DFT results

rev-vdW-DF2 run on rock-salt stannous sulfide [Fm3̄m] finished: incompressibility = 57 GPa [measured: SnS (alpha): bulk modulus = 36.6 GPa]